[r2SCAN meta-GGA] NdPt2B2C (I4/mmm): enthalpy of formation = -0.71 eV/atom
[r2SCAN meta-GGA] YCo3O6 (C2/m): enthalpy of formation = -1.96 eV/atom
[r2SCAN+U] maricite-type AgMnVO4: enthalpy of formation = -1.89 eV/atom
[r2SCAN+U] tristrontium tungstate (I41/a), spin-paired calculation: enthalpy of formation = -2.98 eV/atom